According to DD-PBE0, an O vacancy holding one H in amorphous Al-Sn-Zn oxide (Al:Sn:Zn = 1:2:4) (mean over sites, Fermi level at the conduction band minimum, against ½O2 and ½H2) (remark: a learned potential made the glass; not checked against measurements) has a defect formation energy, q = +1 of 3.43 eV.